First-principles data

According to r²SCAN, LiRuIn2 (#225) (DFT-r2SCAN optimised crystal structure) has a v_F (Fermi-surface average) of 7.47 ×10⁵ m/s.

At the RPBE-D3//r2SCAN+rVV10 level, dried amorphous SiO2 with strained, exposed Si sites, 1.4 free OH/nm² and adsorbed WF6 (associative (non-dissociative) adsorption at 0.69 nm⁻²) (remark: the same calculation in r2SCAN+rVV10 missed its lab check; one small patch, and a learned potential made the glass; the surface is metastable, as it has a lower form; at best metastable, as a reacted form is lower in r2SCAN+rVV10) shows a binding energy to the surface (negative if bound) of -0.44 eV.

According to scalar-relativistic ωB97M-V, an isolated pair of neutral Ga and Ba atoms (lowest electronic state found, spin-unrestricted) (remark: unlike r2SCAN's) has a net unpaired electron count at an internuclear distance of 0.6 Å of 1 and a net unpaired electron count at an internuclear distance of 0.8 Å of 1.

According to r2SCAN-D4//ωB97X-D3(BJ), gas-phase H2 activation by PtCl2(CO) through oxidative addition to yield PtH2Cl2(CO) (remark: the same calculation in ωB97M-V missed its lab check on activation energies) has a singlet TS enthalpy at 298 K with respect to the isolated reactants (step 2 of 2) of 1.4 kJ mol⁻¹.

At the optB88-vdW//rev-vdW-DF2 level, the reaction Al(CH3)(Cp)* → Al(Cp)* + CH3* on Al-terminated RuAl(100) (remark: the same calculation in rev-vdW-DF2 missed its lab check; the saddle has no imaginary mode on a rigid slab) shows a barrier height from the adsorbed reactant to the transition state of 0.50 eV.

According to r2SCAN-D4//ωB97X-D3(BJ), the gas-phase dissociative ionization e⁻ + SnH2(OMe)2 → SnH2(OMe) + OCH3⁺ (rearranged) + 2 e⁻ (remark: not checked against measurements) has a thermochemical threshold E_th(0 K) of 10.51 eV.

At the r2SCAN-D4//ωB97X-D3(BJ) level, the dissociation of gaseous TaF into Ta and F atoms (remark: not checked against measurements; includes a large, rough spin-orbit shift; an atom's spin-orbit lowering may be too small) shows a ΔE_diss(0 K) of 6.02 eV.

At the TASK on r2SCAN geometries level, Si3Ge in the P-4m2 structure with 6.25% substitution of Ge by Te (7.5×10²⁰ cm⁻³) (ordered-alloy model without spin-orbit coupling, periodic arrangement of neutral dopant atoms, undoped bulk r2SCAN cell dimensions) (remark: not checked against measurements) shows a rigid-band Fermi level above the CBM of the pristine host at the same electron density of 0.611 eV and a Fermi-level density of states N(E_F) for the same number of electrons in rigid host bands of 6.1e+21 per eV per cm³.